First-principles data

Crystal & Theory & Work of separation (WoS) [J/m2] & Minimum interfacial distance [Å] & Contact potential difference [eV] \\
\hline
tetragonal Zr$_3$Ge (100) covered by α-Al (100) & r2SCAN+rVV10 & 3.17 & 2.60 & 0.779 \\